Task: estimate the optPBE-vdW result for CuSiTe3 [R-3] (remark: doubtful: it includes the strain energy of another functional's geometry).
Answer: formation energy 0.05 eV/atom

Q: What does DFT-HSE06 give for ZrV3Ru4 [Im-3m]?
A: The formation energy is -0.49 eV/atom.

Task: estimate the DFT-PBEsol result for Rb3NaI8 [Cm].
Answer: formation energy -1.16 eV/atom

Task: estimate the MS0 result for LaAu2Si2 [I4/mmm].
Answer: formation energy -0.67 eV/atom

Task: estimate the PET-OMat-S (machine-learned potential) result for TiZr5N6 [P4/mmm].
Answer: formation energy -1.78 eV/atom

Task: estimate the DFT-PBEsol result for PbSiO4 [C2221].
Answer: formation energy -1.71 eV/atom

Q: What does PET-OMat-S (machine-learned potential) give for ZrPd4Pt4 [Cm]?
A: The formation energy is -0.50 eV/atom.

Task: estimate the BLYP result for TaNbWMo3 [Pm] (remark: doubtful: it includes the strain energy of another functional's geometry).
Answer: formation energy -0.09 eV/atom

Task: estimate the DFT-r2SCAN result for Zn2Hg3Te5 [I-4m2].
Answer: formation energy -0.33 eV/atom

Task: estimate the PET-OMAD-S (machine-learned potential) result for ZrPtIn [P6_3/mmc].
Answer: formation energy -0.77 eV/atom

Q: What does vdW-DF-C09 give for ScIrAg6 [Fm-3m] (remark: doubtful: it includes the strain energy of another functional's geometry)?
A: The formation energy is 0.12 eV/atom.

Task: estimate the DFT-r2SCAN result for La6N4SO [C2/m].
Answer: formation energy -1.95 eV/atom

Q: What does DFT-PBEsol give for Y4ZnGe3 [P4/mmm]?
A: The formation energy is -0.64 eV/atom.

Q: What does DFT-HSE06 give for BaCaZn2Sn2 [P-3m1]?
A: The formation energy is -0.57 eV/atom.

Task: estimate the PET-MAD-S 1.6 (machine-learned potential) result for Ta2GaC [R3m].
Answer: formation energy -0.59 eV/atom

Task: estimate the DFT-PBEsol result for Pt4Cu3 [R3].
Answer: formation energy -0.10 eV/atom

Q: What does TPSS give for Mg5S4Se [R3m] (remark: doubtful: it includes the strain energy of another functional's geometry)?
A: The formation energy is -1.46 eV/atom.

Task: estimate the DFT (LDA) result for YCuP2 [I-4m2].
Answer: formation energy -0.91 eV/atom

Task: estimate the TM result for Cd3Be3Se4Te2 [P3m1].
Answer: formation energy -0.41 eV/atom

Task: estimate the DFT-PBEsol result for MgYPtGe2 [I-4m2].
Answer: formation energy -0.80 eV/atom

Q: What does DFT-r2SCAN give for RbNaBr2 [R-3m]?
A: The formation energy is -1.96 eV/atom.

Q: What does DFT (LDA) give for Cd3Hg3Se5Te [P3m1]?
A: The formation energy is -0.34 eV/atom.

Q: What does DFT-PBEsol give for TiTaGe [I4/mmm]?
A: The formation energy is -0.52 eV/atom.

Q: What does r2SCAN+D3(BJ)+SOC give for BaSrInGaAl2 [Imm2] (remark: doubtful: it includes the strain energy of another functional's geometry)?
A: The formation energy is -0.43 eV/atom.